Calculated properties

Compound	Case	Theory	Remark	log10 of the site-normalised net rate (s⁻¹) at 150 °C, parallel reactions not considered	log10 of the site-normalised net rate (s⁻¹) at 250 °C, parallel reactions not considered	log10 of the site-normalised net rate (s⁻¹) at 350 °C, parallel reactions not considered
amorphous SiO2 with 4.1 OH per nm²	reaction O-H* + HfCl4 → O-HfCl3* + HCl at a full inhibitor layer of 1,2,4-triazole (bound by triazole + OH* → C2H2N3* + H2O; 3.4 per nm²), 1.45 nm² cell, gas at 10 Pa	transition-state theory on ωB97M-V//r2SCAN+rVV10	not checked against measurements; one patch of a glass that a learned potential made; the slab has a lower form; with estimated vibrations	-16.4	-10.8	-7.1
NH2/NH-terminated amorphous Si3N4 (4.3 NH2/nm², 4.3 NH/nm²)	reaction N-H* + Ru(tmm)(CO)3 → N-Ru(CO)3(tmm·H)* (Ru(tmm)(CO)3 = tricarbonyl(trimethylenemethane)ruthenium) at a full inhibitor layer of benzenethiol (bound by PhSH + NH2* → C6H5S* + NH3; 3.4 per nm²), supercell area 1.16 nm², p_gas = 10 Pa	transition-state theory on optB88-vdW//r2SCAN+rVV10	not checked against measurements; from a constrained structure, not a true saddle; its edge-sharing tetrahedra may be unusually reactive; one patch of a glass that a learned potential made; the final products' energy is unknown; the slab has a lower form; with estimated vibrations	-39.9	-32.4	-27.3
bare W(110)	reaction Hf(NMe2)4 → C8H23HfN4* + H* (by C-H scission; Hf(NMe2)4 = tetrakis(dimethylamido)hafnium) at a full inhibitor layer of methoxytrimethylsilane (bound by SiMe3(OMe) → SiC4H11O* + ½ H2; 2.7 per nm²), 1.48 nm² cell, gas at 10 Pa	transition-state theory on rev-vdW-DF2//r2SCAN+rVV10	not checked against measurements; an unconfirmed saddle; assumes that the H is carried off; with estimated vibrations	-16.1	-14.3	-13.1